DFT results

amorphous SiO$_{2}$ with 4.1 OH/nm², SiH3Cl adsorbed, cell footprint 1.45 nm² | transition-state theory on optB88-vdW//r2SCAN+rVV10 (remark: not checked against measurements; one patch of a glass that a learned potential made; the slab has a lower form) | activation energy of non-dissociative desorption at 250 °C (Arrhenius) 0.56 eV | log10 of the rate constant for non-dissociative desorption in s⁻¹ at 150 °C 8.5 | log10 of the rate constant for non-dissociative desorption in s⁻¹ at 250 °C 9.8 | log10 of the rate constant for non-dissociative desorption in s⁻¹ at 350 °C 10.6 | log10 of the rate constant for non-dissociative desorption in s⁻¹ at 450 °C 11.2
SiHF2 adsorbed on Si-terminated hexagonal MoSi2(10-11) | rev-vdW-DF2 (remark: the surface itself rearranges; a pose with a barely broken bond is lower; some starts fell apart, so it may be short-lived) | net Bader charge of the adsorbate -0.42 e | adsorption-induced work function shift Δφ for a surface area of 1.07 nm² per adsorbate 0.17 eV | highest adsorbate normal-mode frequency (harmonic approximation) 1427 cm⁻¹
gallium nitride (GaN), Va$_\text{Ga}$–H$_\text{i}$ center, charge +1, spin 3/2, about Cs symmetry, nucleus: N with 3 Ga at 1.94 to 1.95 Å, with the most spin, mean of 3 alike | HSE06 (remark: a state with opposed spins is lower; the ground state is unsure) | nitrogen-14 hyperfine interaction tensor eigenvalue closest to zero -2.14 MHz | ¹⁴N principal hyperfine coupling constant (middle by magnitude) -2.21 MHz | largest-magnitude principal component of the nitrogen-14 hyperfine interaction 36.5 MHz | core contribution to A$_{iso}$(¹⁴N) -13.1 MHz
interstitial hydrogen in amorphous indium gallium oxide (In:Ga = 3:1), 180-atom supercell, sample 7 | DD-PBE0 (remark: a learned potential made the glass; not checked against measurements) | E$_{CBM}$ − ε(+1/-1) for the lowest-energy site at each q (hydride only at q = -1) -0.84 eV | trap depth below E$_{C}$ of the (+1/-1) level, with the energetically preferred site taken for each charge -0.59 eV
gaseous RhCp(CO)(NMe3) | PBE0-D3(BJ) | total dipole moment 4.24 D | energy of the highest occupied molecular orbital -4.75 eV | computed E$_{gap}$ (HOMO-LUMO) 4.27 eV | zero-point vibrational energy 567.4 kJ/mol | absolute entropy at 298 K (standard state) 472 J/(mol K) | strongest infrared absorption peak, harmonic wavenumber 2028 cm⁻¹
low-density non-crystalline InGaZnO$_{4}$ (mass density 5.53 g/cm³), In atom (bonded to 6 O; 3.81 Å from the defect) at an O vacancy holding one H (charge +1; as H on metal; the missing O was bonded to 4 In; nearest metals In at 2.2 Å, In at 2.3 Å, In at 2.5 Å, In at 2.5 Å and Ga at 3.5 Å) | r2SCAN (remark: such values missed their lab check, which had only other elements; a learned potential made the glass) | ¹¹⁵In NMR quadrupolar coupling parameter C_Q 140 MHz | quadrupolar asymmetry 0.48
initially bare wurtzite ZnO(10$\bar{1}$0) after substitution of 6.0 O/nm² by S, simulation cell with a 1.34 nm² cross-section parallel to the surface | r2SCAN+rVV10 | E$_{VBM}$ − E$_{vac}$ of the slab -6.06 eV | slab E$_{C}$ relative to the vacuum level -4.89 eV
tungsten silicide (WSi$_{2}$) [I4/mmm], Au$_\text{i}$ | RPBE on r2SCAN geometries (remark: not checked against measurements; may not be converged with the cell's size) | heat of solution of Au from bulk gold 6.16 eV
HfO2/SiO2 on Si0.75Ge0.25(001) strained to Si, interstitial H (charge -1; 1.4 Å into the amorphous SiO2 from the Si0.75Ge0.25/SiO2 interface at the channel's upper face; nearest its centre are H at 0.0 Å, Si at 1.5 Å and O at 2.4 Å) in a stack | PBEsol on HSE06 geometries (remark: atoms' shifts narrowly missed their lab check; one small model of the interface; the alloy is an ordered stand-in) | initial-state O 1s XPS shift produced by the defect at a single atomic site 4.1 Å from its center -0.17 eV | initial-state Si 2p XPS shift produced by the defect at a single atomic site 4.2 Å from its center -0.19 eV | initial-state O 1s XPS shift produced by the defect at a single atomic site 4.2 Å from its center 0.00 eV
amorphous In-Ga-Zn oxide (In:Ga:Zn = 2:3:1), O atom (neighbours Ga at 1.82 Å (which has 3 O), Ga at 2.10 Å (5 O), In at 2.30 Å (5 O), In at 2.35 Å (6 O); 3.01 Å from the defect) at an O vacancy (charge +1; the missing O was bonded to 1 In and 2 Ga; nearest metals Ga at 1.8 Å, In at 2.1 Å, Ga at 2.6 Å, Ga at 3.4 Å and Ga at 3.7 Å) | r2SCAN (remark: a learned potential made the glass; this form is never the stable one in HSE06) | spin-up minus spin-down s-electron count in the atomic PAW sphere 0.005 electrons | l = 1 projected spin population in the atom's PAW augmentation sphere 0.052 electrons
clean NiAl(110), intact adsorbed EtSH, adsorbed at an areal density of 1.08/nm² | r2SCAN on r2SCAN+rVV10 geometries | surface work function in the presence of the adsorbate 3.77 eV
threefold-coordinated Ga atom with one dangling bond and three N neighbours, near the interface between SiO$_{2}$ and the polar faces of GaN, 0.7 Å into the GaN from interface 1, the Ga face, (0001), of GaN against SiO2, total charge 0, reaction: among the atoms of Ga• + HF, a step that breaks N-Ga, Ga-F and O-H and forms Ga-H, Ga-F and Ga-O | HISS (remark: one path at one site in one model; a more direct path may be much lower; more than one step, with one saddle converged; not checked against measurements) | energy barrier from the initial state to the transition state 2.02 eV | activation energy of the reverse reaction 0.73 eV
AlN(0001), with NH2 on three in four of the top Al atoms and NH3 on the rest, after replacing 3.0 NH2 per nm² by Br, reaction NH2(surface) + HBr(g) → Br(surface) + NH3(g), 1.00 nm² cell | RPBE//r2SCAN+rVV10 (remark: not checked against measurements; a rebuilt layer, which a real surface needn't reach; the polar slab has an unscreened field) | average reaction energy from zero to this coverage -0.97 eV | average ΔE of reaction over the coverage range from 1.0 per nm² to the present coverage -1.06 eV
Si–O scission (cluster: Si(CH$_{3}$)$_{2}$F-OSiH$_{3}$, model for: low-k OSG, etchant: aq. HF$_{2}$⁻), 3 additional explicit water molecules, 1 M etchant, associative mechanism | ωB97M-V/SMD//B3LYP-D4 (remark: this method missed its lab check; the change with temperature is unreliable) | ΔG‡(80 °C, largest rise from reactants or any earlier minimum) 69.2 kJ/mol | log10 of the per-bond transition state theory rate in s⁻¹ at 80 °C in 1 M etchant 2.6
bare (110) face of molybdenum, tetrakis(dimethylamido)hafnium adsorbed on a full inhibitor layer of acetylacetone (enol) (bound by Hacac → C5H7O2* + ½ H2; 3.3 per nm²), at a gas pressure of 10 Pa, in a 1.54 nm² simulation cell | transition-state theory on rev-vdW-DF2//r2SCAN+rVV10 (remark: not checked against measurements; with estimated vibrations) | log10 of the equilibrium fractional coverage by the intact molecule at 250 °C, ignoring reactions -10.0
a 4-layer stack of H-MoTe2 in AbA BaB AcA CaC stacking, sites lettered from the bottom, anions in capitals | r2SCAN+rVV10 (remark: not checked against measurements) | layer 1 contribution to the CBM (layers counted from the bottom) 23 % | layer 2 contribution to the CBM (layers counted from the bottom) 43 % | layer 3 contribution to the CBM (layers counted from the bottom) 25 % | layer 4 contribution to the CBM (layers counted from the bottom) 9 %